{"formula": "zinc-blende GaAs", "sg": "F-43m", "case": "S on As's site next to interstitial H, charge +1, spin 1/2, about C3v symmetry", "xc": "r2SCAN on HSE06 geometries", "remark": "this charge is never the stable one", "total net spin on arsenic atoms [electrons]": 0.20, "total net spin on gallium atoms [electrons]": 0.24, "total net spin on hydrogen atoms [electrons]": 0.23, "total net spin on sulfur atoms [electrons]": 0.32}
{"formula": "diamond-cubic Ge", "case": "As–vacancy pair, lattice parameters fixed at measured values, defect charge -2, total spin 1/2, approximate point group Cs", "xc": "PBEsol on HSE06 geometries", "remark": "probably depends on the cell's size; sensitive to the k-mesh", "total net spin on arsenic atoms [electrons]": 0.01, "total net spin on germanium atoms [electrons]": 0.99}